Computed values

monoclinic ordered Zr0.75Ti0.25O2 [Cm, monoclinic] was studied in optB88-vdW (remark: doubtful: it includes the strain energy of another functional's geometry), where its ΔH_mix relative to TiO2 (C2/m) and ZrO2 (C2/m) equals 10.35 meV/atom.
Within DFT (r2SCAN), ZrTi3O8 [Cm] is found to have a ΔH_mix relative to TiO2 (C2/m) and ZrO2 (C2/m) of 16.33 meV/atom.